compound, symmetry, case, measured, theory, result
beta-gallium monoselenide, P63/mmc, "+2.4% biaxial strain in the (0001) plane, other dimensions held", "unstrained GaSe (hexagonal, P63/mmc): hole mass 0.2 m_e (along c)", PBE+D3(BJ), harmonic mean of the directional hole effective masses 0.146 mₑ; strain energy per atom 9.052 meV atom⁻¹; half-trace of the in-plane stress tensor (compression negative) 2.518 GPa
orthorhombic ZrTa2Si2Ge, Cmmm, at 15 GPa, -, DFT-PBE, "near-Fermi-level density of states (DOS, window half-width ≈ 0.2 eV) 0.436 states/eV per atom"